Simulation summary

Within PET-OMat-S (machine-learned potential), CaNiCuSi₂ (I-4m2) is found to have a cell volume per atom of 16 Å^3/atom.
MgSiO3 (R32) was studied in r2SCAN, where its K_0 equals 229 GPa. Experimentally, MgSiO3 (low-pressure clinoenstatite) has a bulk modulus of 111.1 GPa (300 K, isothermal).
Within PBEsol, Mg2CdZn2O5 (R3m) is found to have a computed minimum direct energy gap of 0.855 eV.
Within PBEsol, W₂IrNi (Pmm2) (-3% [100] uniaxial strain) is found to have a computed band gap of 0.0 eV.